Calculated properties

[r2SCAN ΔSCF with a full core hole] oxygen-bridged dimer H3C–Si–O–Si(NH)–OH: Si 2p chemical shift for the left atom = 1.22 eV, ΔE_B(Si 2p) of the right atom = 1.92 eV
[PBEsol] 6 µm of 3C-BN, doped to 2e15 cm⁻³: mixing enthalpy ΔH_mix relative to the binaries = 0.0 meV per atom